## Ca$_3$AsBrCl$_2$ (P4/mmm)
DFT-PBEsol results
lowest optical phonon frequency at Γ (imaginary shown as negative): 30.06 cm-1
ε$_∞$ (isotropic average): 4.936
direction-averaged n(0): 2.222

## Mn$_5$Pd (P$\bar{6}$2m)
SevenNet-l3i5 (machine-learned potential) results
remark: without LO-TO splitting
highest Γ-point phonon frequency: 294 cm-1

## MoMnCoZn (F-43m)
DFT-PBEsol results
formation energy from the elements: 0.05 eV atom⁻¹

## ordered Cd$_{0.75}$Zn$_{0.25}$Te (P$\bar{4}$3m)
SCAN results
harmonic mean of the directional hole effective masses: 0.194 mₑ